First-principles data

Hf1 In6 Mg2 Zr3 in No. 107 by optB86b-vdW (remark: doubtful: it includes the strain energy of another functional's geometry) => E<sub>mix</sub> (ref. MgHf<sub>2</sub>In<sub>3</sub> and MgZr<sub>2</sub>In<sub>3</sub>, both P4/mmm) -0.060 meV atom⁻¹